{"formula": "initially clean diamond(100)-(2×1) with symmetric dimers after adsorption of 19.8 F atoms per nm²", "case": "1.01 nm² cell", "xc": "r2SCAN+rVV10", "remark": "a rebuilt layer, which a real surface needn't reach; from a provisional projection; r2SCAN+rVV10's magnetism here may be an artefact; this coverage is unstable against its neighbours, or a lower structure was missed", "avg. ICOHP (C–C back bonds, intact), before modification, surface C binding 1 added F [eV]": -12.84, "mean ICOHP of the intact C–C back bonds after modification, for surface C bonded to 1 added F [eV]": -10.19}